Calculated properties

rVV10 run on Ge2SSeTe2 in Pm (remark: without LO-TO splitting) finished: highest-frequency Γ mode without LO–TO splitting = 266 cm-1